Calculated properties

Within MACE-MPA-0 (machine-learned potential), AgB2LiS4 (space group I-4, No. 82) (remark: without LO-TO splitting) is found to have a top optical phonon of 601 cm⁻¹. Within HSE06 hybrid DFT, Mo5V3 (space group P4/mmm, No. 123) is found to have a volume of 14.4 Å³ per atom. NbS6Ta5 (space group P-31m, No. 162) was studied in GGA-PBEsol, where its computed band gap equals 0.00 eV. Within rSCAN, BN2Na2Rb (space group I4/mmm, No. 139) is found to have a volume of 15.7 Å³ per atom. Ag5Al (space group P4/mmm, No. 123) (+1.5% uniaxial deformation along [100]) was studied in v2-sregTM, where its density of states within about 0.2 eV of the Fermi level equals 0.287 states/eV per atom. MgSn2Zn2O5 (space group R3m) was studied in GGA-PBEsol, where its energy of formation equals -1.43 eV per atom. lead titanium oxide (space group Pm-3m, No. 221) (keeping the PbWO3 lattice) was studied in LDA (VWN), where its computed smallest direct gap equals 1.628 eV. Within DFT-LDA, ordered Sn0.125Ge0.25Si0.625 (space group Pmm2, No. 25) (-3.6% (100) biaxial strain) is found to have a volume of 20.8 Å³ per atom. Within GGA-PBEsol, CdZn2SSe2 (space group Cm) (+2% uniaxial strain along [100]) (remark: doubtful) is found to have a mean electronic relative permittivity of 7.228 and a long-wavelength refractive index (mean over directions) of 2.688. Within HSE06 hybrid DFT, FrLuTe2 (space group P63/mmc) is found to have an energy of formation of -1.49 eV per atom. Within r2SCAN meta-GGA, ordered YP0.75Sb0.25 (space group Cmmm, No. 65) is found to have a density of 4.811 g/cm³, a mean distance to the nearest neighbour of 2.867 Å, a lattice constant a of 8.252 Å, a lattice constant b of 11.64 Å, a lattice constant c of 4.098 Å and a mean distance from the P site to its 6 nearest neighbours of 2.881 Å. AuCl2IRb4 (space group P2/m, No. 10) was studied in DFT-LDA (remark: doubtful: it includes the strain energy of another functional's geometry), where its energy of formation equals -1.47 eV per atom.